1. Ag2HgSe4Si in Pmn2_1: r²SCAN hole mass (harmonic mean over directions) 0.712 m_e
2. Ba2CuO3 in Immm, +1% uniaxial strain along [001]: r²SCAN lattice constant a 3.788 Å, lattice constant b 4.105 Å, lattice constant c 13.18 Å, density 6.256 g/cm³, mean distance to the nearest neighbour 2.201 Å, shortest distance from Cu to its first shell of neighbours 1.923 Å
3. Al2H2SSe in P1: r2SCAN+D3(BJ) (remark: doubtful: the cell and its end members may not have kept one structure) energy of mixing from AlSeH and AlSH in the P1 structure 2.898 meV/atom
4. MgSi4Y2Zn3 in Fmmm: HSE06 calculated band gap 0.00 eV
5. GaIn3P2Sb2 in R3m, ε_biax = +3.6% in the (0001) plane: SG4 calculated band gap 0.00 eV
6. GeK4Sb4Si in I222: PBEsol volume 35.7 Å³/atom
7. Au2Ga2GeO6 in C2/m, pressurized to 9 GPa: r²SCAN volume 12.0 Å³/atom
8. CSi3 in Imm2: LDA volume 14.4 Å³/atom